Computed values

Q: What does r²SCAN give for InGeS<sub>3</sub> (space group #162)?
A: The hole Fröhlich coupling constant is 1.8 and the electron Fröhlich coupling constant is 0.61.

Q: What does r²SCAN give for wurtzite zinc sulfide?
A: The hole Fröhlich coupling constant is 1.1 and the electron Fröhlich coupling constant is 0.53.

Task: estimate the r²SCAN result for cubic copper nitride.
Answer: hole Fröhlich coupling constant 0.020 and electron Fröhlich coupling constant 0.014

Q: What does r²SCAN give for monoclinic barium orthotitanate?
A: The hole Fröhlich coupling constant is 6.4 and the electron Fröhlich coupling constant is 3.8.